Simulation summary

In2YbO4 [No. 12], +4.5% shear, axes [0001] and [1-100]
functional: PBEsol
mean electron effective mass: 0.20 electron masses

6H-SiC [P63mc], +1.5% shear strain between [1-100] and [11-20]
functional: SCAN
mean electron effective mass: 0.50 electron masses
expt.: unstrained SiC (6H, P63mc): electron mass = 0.69 m_e

Ca3Al3Sn2NbO14 [P321]
functional: WC
mean electron effective mass: 0.52 electron masses

α-KrF2 [I4/mmm], at 2 GPa
functional: r²SCAN+D3(BJ)
mean electron effective mass: 0.97 electron masses